{"compound": "O-site F dopant in low-density a-InGaZnO4 (5.24 g/cc)", "system": "EF = E_CBM, μ referenced to ½F2 and ½O2", "method": "DD-PBE0", "remark": "a learned potential made the glass; not checked against measurements", "standard deviation of the defect formation energy across sites (q = +1) [eV]": 0.27}